First-principles data

Task: estimate the HSE06-D3(BJ)//r2SCAN+rVV10 result for the etch step (*CH2)Si(CH3)3 + HF(g) → *CH3 + SiF(CH3)3(g) (HF breaking the last Si-C back bond) on (101) surface of α-cristobalite SiO2 with a single-silanol density of 4.9 nm⁻² (1.63 nm² cell) (remark: not checked against measurements).
Answer: adsorption energy before reaction (negative if bound) -0.62 eV, reaction energy (from the separated reactants to the separated products) -1.09 eV, reaction energy (from the separated reactants to the separated products, at the best site found) -1.15 eV, reaction energy (from the separated reactants to the adsorbed products, before desorption) -1.75 eV and desorption energy of the gaseous product 0.67 eV